Calculated properties

According to r2SCAN, the (110) tetragonal intermetallic Nb4WMo5 surface (P4/mmm, no. 123) (4.5 Å film) has a work function of 4.43 eV.

According to r2SCAN, tetragonal K4InBr4Cl (I4/m, no. 87) has a mean atomic volume of 35.2 Å³ per atom.

At the HSE06 level, the (010) orthorhombic hafnium palladium antimonide HfPdSb surface (Pnma, no. 62) (10.9 Å film) shows a calculated band gap of 0.00 eV.

At the PET-MAD-S 1.6 (machine-learned potential) level, anti-post-perovskite V3PN shows a heat of formation of -1.07 eV/atom.

According to HSE06, orthorhombic potassium yttrium manganese oxide KY2MnO5 (Immm, no. 71) has a largest on-site spin moment of 3.373 μ_B.

At the vdW-DF2 level, a Pd atom occupying an Au lattice site in orthorhombic sodium gold germanide NaAuGe (Imm2, no. 44) (1 in 8) shows a density of states within about 0.4 eV of the Fermi energy of 0.332 states/eV per atom.

At the SevenNet-0 (machine-learned potential) level, cubic Al4AsP3 (Pm-3m, no. 221) shows a bulk elastic modulus of 113 GPa.

At the optB86b-vdW level, a neutral B interstitial in Sr5Cu2O8 (I4/mmm) (45-atom cell) (remark: doubtful: the moment doesn't fit the electron count, so bands are partly filled on this k-mesh) shows a net magnetic moment of the simulation cell (spin only) of 0.556 μ_B and a largest on-site spin moment of 0.133 μ_B.

At the r2SCAN level, tetragonal Sr4Ca4Si3Ge (I4mm, no. 107) shows a crystal density of 2.937 g/cm^3, an avg. NN distance rNN of 3.070 angstrom, a lattice parameter a of 6.983 angstrom, a lattice constant c of 15.48 angstrom, an average distance between Ge and its 5 nearest neighbours of 3.060 angstrom and an average distance between Si and its 5 nearest neighbours of 3.055 angstrom.

According to HSE12, the (010) monoclinic intermetallic NiCu2Sn4 surface (C2/m, no. 12) (4.1 Å film) has a calculated band gap of 0.00 eV.

At the PBEsol+DMFT level, hexagonal yttrium rhodium aluminum germanide Y3RhAl3Ge2 (P-62m, no. 189) shows a largest persistent d-electron local moment in the paramagnet of 0.018 μ_B, a maximum instantaneous local moment of a d shell of 1.172 μ_B and a mass enhancement m*/m of 1.012.

At the PBEsol level, neutral Rh on the Bi site (site 3 of 4) in tetragonal intermetallic Y4Rh3Bi8 (P-4m2, no. 115) (30-atom cell, from the pure elements) (remark: doubtful) shows a formation energy of 2.07 eV.